Computed values

Crystal	System	Functional	Remark	net GPC (Rh, 400 °C) [atoms/nm²]
thermal ALD of Rh on Rh(100) from [RhCl(PF3)2]2, then HCOOH	doses: 10 Pa for 2 s then 100 Pa for 10 s, with 5 s purges	a mean-field microkinetic model on optB88-vdW//rev-vdW-DF2 (worse than guessing on published processes)	this model missed its lab check; unlimited, CVD-like growth from an endless supply of gas, with solid Rh2P favoured	0.91